Q: What does HSE06 give for the lanthanum-tungsten pair (La_Hf–W_Hf) in baddeleyite-type hafnium(IV) oxide (charge -1, spin 1, about C1 symmetry, nucleus: Hf with 7 O at 2.04 to 2.24 Å, 3.38 Å from the atom with the most spin) (remark: hardly checked against measurements for such a metal; the isotropic part lacks core polarization)?
A: The Hf-177 isotropic HFCC is 8.70 MHz and the axial part (A∥ − A_iso)/2 of the ¹⁷⁷Hf hyperfine tensor is 0.27 MHz.

Task: estimate the harmonic transition-state theory on r2SCAN+rVV10//rev-vdW-DF2 result for the reaction SiH3N(CH3)2* → N(CH3)2* + SiH3* on Si-terminated TaSi2(10-12) precovered with 15.7 F per nm² (1.53 nm² cell) (remark: the same calculation in rev-vdW-DF2 missed its lab check on clean surfaces' barriers; the layer has a lower arrangement that the search missed; the barrier may be too high, as the path starts above the reactants' lowest state; the surface itself rearranges; counts from the reactant's rearranged layer; the top may be too high, as its layer is in a higher form than the reactant's; the search may have missed a lower arrangement of the layer; may include a further rebuilding of the surface; only an estimate, as no saddle converged; may be too fast, as any rise to the separated fragments isn't counted).
Answer: log10 of the unblocked reaction probability per gas-surface encounter at 300 °C (no blocking by the layer) -17.2

Task: estimate the LAK on r2SCAN geometries result for an O atom (bonded to 4 Ga; 3.16 Å from the defect) at an O vacancy (charge 0; the missing O was bonded to 1 In and 2 Ga; nearest metals In at 1.3 Å, Ga at 1.6 Å, In at 3.5 Å, Ga at 3.5 Å and Ga at 3.5 Å) in amorphous ternary oxide containing indium and gallium in a mole ratio of 1 to 1 (remark: such values missed their lab check; a learned potential made the glass; includes a lasting rearrangement of the glass).
Answer: oxygen-17 quadrupolar coupling C_Q -4.02 MHz

Task: estimate the r2SCAN+rVV10//rev-vdW-DF2 result for CH₃NH₂* on Al-terminated NiAl(100) (remark: the same calculation in rev-vdW-DF2 missed its lab check on binding energies).
Answer: free energy of adsorption with harmonic vibrational contributions at 200 °C and 10 Pa -0.33 eV, free energy of adsorption with harmonic vibrational contributions at 300 °C and 10 Pa -0.09 eV and free energy of adsorption with harmonic vibrational contributions at 400 °C and 10 Pa 0.16 eV

Task: estimate the ωB97X-D3(BJ) result for the gas-phase oxidative addition Rh(C2H4)Cp + Cl2 → Rh(C2H4)CpCl2.
Answer: product Cl-Cl distance (bond broken in the reaction) 3.27 Å, Mayer bond index of the former Cl–Cl bond in the product 0.00, interatomic distance of the shorter new Rh-Cl bond in the product 2.32 Å, Mayer bond order of the shorter newly formed Rh-Cl bond in the product 0.84, rhodium–chlorine separation, longer new bond in the product 2.34 Å and Mayer bond order of the longer newly formed Rh-Cl bond in the product 0.85

Task: estimate the r2SCAN on HSE06 geometries result for chromium at the hafnium position (Cr_Hf) in ordered Hf₀.₅Zr₀.₅O₂ in Pc, monoclinic (polar orthorhombic phase, alternating Hf/Zr (001) layers, charge state +1, S = 1/2, approximately C1 symmetry) (remark: may be spin-contaminated).
Answer: summed spin population Σρ(Cr) 1.13 electrons, summed spin population Σρ(Hf) 0.01 electrons, summed spin population Σρ(O) -0.15 electrons and summed spin population Σρ(Zr) 0.01 electrons

Q: What does binary-encounter-Bethe (BEB) theory on G0W0 levels//ωB97X-D3(BJ) give for gaseous AlCl2(OEt) (name: dichloro(ethoxo)aluminium) (remark: not checked against measurements)?
A: The total electron-impact ionization cross section at 12 eV is 0.0964 Å², the total electron-impact ionization cross section at 15 eV is 1.72 Å², the total electron-impact ionization cross section at 20 eV is 5.60 Å², the total electron-impact ionization cross section at 30 eV is 11.1 Å², the total electron-impact ionization cross section at 50 eV is 15.5 Å² and the total electron-impact ionization cross section at 70 eV is 16.4 Å².

Q: What does RPBE ΔSCF on r2SCAN+rVV10 geometries give for a Mo atom (in Cl3Mo; bonded to 3 Cl, and to 4 Cu of the surface) of the adsorbed product of the step MoCl4* → MoCl3* + Cl* (earlier: MoCl5 dissociates at its bond to Cl) on adsorbate-free Cu(111) (θ = 1.14 nm⁻²) (remark: not checked against measurements; the product may have lower forms; about the mean of a spin-split line; less sure for a transition metal in a compound)?
A: The Mo 3d5/2 core-level shift vs. Mo bonded to 6 C in gaseous molybdenum hexacarbonyl (adsorbate-free surface work function added) is -2.11 eV.

Task: estimate the DD-PBE0 on HSE06 geometries result for Mg on Si's site next to P on C's site in 4H-SiC in P63mc (4H polytype, charge +2, spin 3/2, on the quasi-cubic site of C and the quasi-cubic site of Si, about C3v symmetry, nucleus: Mg with 4 C at 2.09 to 2.36 Å and 1 P at 2.39 Å, part of the defect, 2.09 Å from the atom with the most spin).
Answer: e²qQ/h for ²⁵Mg 2.80 MHz and atomic spin population (Voronoi partitioning) 0.140 electrons

Task: estimate the LAK on r2SCAN geometries result for a Zn atom (bonded to 4 O; 3.83 Å from the defect) at an O vacancy holding one H (charge -1; as H on metal; the missing O was bonded to 4 Zn; nearest metals Zn at 1.9 Å, Zn at 2.0 Å, Zn at 2.1 Å, Zn at 2.2 Å and Zn at 3.4 Å) in amorphous Ga-Zn oxide (Ga:Zn = 1:5) (remark: such values missed their lab check; a learned potential made the glass; it may ionize in a larger cell; metals trap two of the electrons, and in HSE06 such forms are almost never as stable as charge +1).
Answer: ⁶⁷Zn quadrupole coupling C_Q (eQV_zz/h) 11.5 MHz

Q: What does PW6B95-D3(BJ)//ωB97X-D3(BJ) give for the gas-phase protolysis WH2Cp2 + HBr → WHCp2Br + H2 (remark: the same calculation in ωB97M-V missed its lab check on transition metals' reaction enthalpies)?
A: The ΔH_rxn at 298 K is -74.6 kJ mol⁻¹.

Q: What does HSE06 give for O on B's site beside O on N's site in free-standing monolayer h-BN (remark: the same atoms are lower as another defect; depends on the cell's size; not checked against measurements)?
A: The formation energy when neutral (from O2 gas, α-B and N2 gas) is 3.41 eV.

Q: What does PBEsol ΔSCF on r2SCAN+rVV10 geometries give for a surface Zn atom (bonded to 4 O; 1.3 Å below the adsorbate-free surface's top heavy atom; one of 4 alike) beside intact adsorbed HfCp(NMe2)3 on hydroxylated wurtzite ZnO(0001) surface with 5.6 OH per nm² in bridge sites (θ = 0.92 nm⁻²) (remark: its lab check passed, but had no case like this; the slab has an unscreened polarization field; partly dissociated, with a bond stretched by over 18%; the slab's own field lowers the top's lines by roughly 0.2 eV against the substrate's; a bond of the surface opens; less sure, as electrons probably drifted into a level that the hole pulls down)?
A: The zinc 2p3/2 core-electron binding energy shift (ΔCEBE) from the same level in the substrate is 0.42 eV.

Task: estimate the LAK on r2SCAN geometries result for an O atom (bonded to 1 Ga and 3 Zn; 3.17 Å from the defect) at an O vacancy (charge 0; the missing O was bonded to 1 Ga and 2 Zn; nearest metals Ga at 1.4 Å, Zn at 1.5 Å, Zn at 1.8 Å, Ga at 3.3 Å and Ga at 3.4 Å) in amorphous ternary oxide containing gallium and zinc in a mole ratio of 1 to 1 (remark: such values missed their lab check; a learned potential made the glass).
Answer: oxygen-17 quadrupolar coupling C_Q -2.21 MHz

Q: What does r2SCAN molecular dynamics give for one impact of a neutral 25 eV Ne atom on structurally reorganized variant of NH₂- and NH-bearing amorphous Si₃N₄ (incident along the normal, aimed at a point 0.1 Å from the highest Si atom, on a line that passes 0.60 Å from H 0.7 Å above the top and 0.66 Å from N at the top, slab at 0 K) (remark: not checked against measurements; one trajectory, not a mean; a learned potential made the glass)?
A: The KE of reflected Ne is 4.08 eV, the kinetic energy of reflected neon normalised to its impact energy (E/E_0) is 16.3 %, the exit angle of the scattered Ne from the surface normal is 64 deg, the scattering angle θ of reflected neon (from the direction of incidence) is 116 deg, the kinetic energy of the H ejected from the front is 0.91 eV and the exit angle of the H ejected from the front (from the normal) is 14 degrees.

Task: estimate the PBEsol + harmonic transition-state theory on rescaled r2SCAN geometries and vibrations result for a single N atom inserted into amorphous TiSi (ensemble average over cells, tunneling effects ignored) (remark: not checked against measurements; mostly host atoms move at a saddle, so the prefactor is poor; for H in metallic glasses such barriers are mostly above the measured ones; a learned potential made the glass; may be off by several orders of magnitude).
Answer: base-10 logarithm of the diffusivity in m²/s at 25 °C -45.9

Q: What does HSE06 give for strontium at the gallium position (Sr_Ga) in β-gallium sesquioxide (charge 0, spin 1/2, on the Ga site with 6 O at a mean 2.00 Å, about C1 symmetry, nucleus: Ga with 4 O at 1.82 to 1.86 Å, 2.92 Å from the atom with the most spin) (remark: a lower, rearranged state exists)?
A: The C_Q(⁶⁹Ga) is 12.7 MHz, the asymmetry parameter of the electric-field-gradient (EFG) tensor is 0.56, the atomic spin population (Voronoi partitioning) is -0.005 electrons, the s-orbital spin population in the atom's PAW sphere is -0.002 electrons and the spin-up minus spin-down p occupation in the atom's PAW sphere is -0.004 electrons.

Q: What does ωB97X-D3(BJ) give for the gas-phase reaction SiH₂(N(CH₃)₂)(OCH₃) + CH₃OH → SiH(N(CH₃)₂)(OCH₃)₂ + H₂?
A: The entropy of activation at 298 K with respect to the free reactants (singlet channel, 1 bar standard state) is -173.9 J/(mol K) and the ΔZPE‡ (singlet, relative to separated reactants) is -3.8 kJ mol⁻¹.

Q: What does PBEsol give for a Ta adatom on Rh(100) (remark: the same calculation in r2SCAN+rVV10 missed its lab check on barriers; the adatom is metastable, as it's lower once it enters or rearranges the surface)?
A: The lowest-barrier direction's hop activation energy is 1.360 eV and the energy barrier for the exchange mechanism with a surface atom is 1.259 eV.

Task: estimate the HSE06 on r2SCAN geometries result for a Zn atom (bonded to 4 O; 2.05 Å from the defect) at an O vacancy (charge +2; the missing O was bonded to 1 Ga and 3 Zn; nearest metals Zn at 2.0 Å, Zn at 2.0 Å, Ga at 2.2 Å, Zn at 2.8 Å and Ga at 3.0 Å) in amorphous oxide with a metal composition of In:Ga:Zn = 1:3:6 (remark: such values missed their lab check; a learned potential made the glass; includes a lasting rearrangement of the glass; the sign means little, as η is near 1).
Answer: ⁶⁷Zn quadrupole coupling C_Q (eQV_zz/h) -18.3 MHz

Task: estimate the r2SCAN-D4//ωB97X-D3(BJ) result for the gas-phase ligand exchange WH3F3 + BH3 → WH4F2 + BH2F (remark: not checked against measurements).
Answer: ΔH_rxn at 298 K -21.0 kJ mol⁻¹

Task: estimate the PBEsol result for a random distribution of N on the Ni sublattice of Ni-Al compound Ni₂Al₃ in P3̄m1, trigonal (15% of Ni sites, equivalent to 6.0 per 100 total lattice sites) (remark: many defects may have changed form on relaxing).
Answer: root-mean-square displacement of atoms from their ideal lattice positions 0.33 Å and greatest principal strain in any simulation cell with respect to the perfect crystal of equal volume, uncertain by ≤2 points 2.5 %

Task: estimate the r2SCAN ΔSCF on r2SCAN+rVV10 geometries result for a surface Ti atom (bonded to 5 N, and to C of the adsorbate; 0.1 Å above the adsorbate-free surface's top heavy atom) beside the adsorbed product of the step AlEt3 → AlEt2* + Et* on pristine TiN (100) facet (θ = 0.86 nm⁻²) (remark: its lab check passed, but had no case like this; the product may have lower forms).
Answer: titanium 2p3/2 core-electron binding energy shift (ΔCEBE) from the same level in the substrate 0.35 eV, initial-state contribution to the Ti 2p3/2 core-level shift relative to the substrate peak 0.28 eV and final-state contribution to the Ti 2p3/2 core-level shift relative to the substrate peak 0.07 eV

Q: What does rev-vdW-DF2 give for the reaction H2* → 2 H* on Ru/Si-terminated CsCl-type RuSi(110) precovered with 14.4 H per nm² (periodic surface cell of 0.97 square nanometres) (remark: this method missed its lab check on clean surfaces' barriers; getting through the layer probably has a higher barrier)?
A: The transition-state energy relative to the adsorbed reactant is 0.05 eV, the reverse reaction barrier with respect to separately adsorbed products is 0.09 eV and the E_TS − E(gas-phase reactant) is -0.01 eV.